Calculations on η-AuSn4 (Ccce) (started as Aea2) with PET-MAD-S 1.6 (machine-learned potential) yield a total energy with respect to the Ccce structure of 0.000 meV atom⁻¹.